Simulation summary

compound & system & theory & remark & a$_{iso}$(²⁷Al) [MHz] & b(²⁷Al) = (A$_{∥}$ − A$_{iso}$)/2 [MHz] \\
\hline
AlN (aluminum nitride) & nearest-neighbor V$_\text{Al}$–Sc$_\text{Al}$ pair, charge 0, spin 3/2, about Cs symmetry, nucleus: Al with 4 N at 1.87 to 1.89 Å, 1.87 Å from the atom with the most spin, mean of 2 alike, the lower in isotropic coupling's size of 2 such & r2SCAN on HSE06 geometries & the isotropic part lacks core polarization & -8.94 & 0.31 \\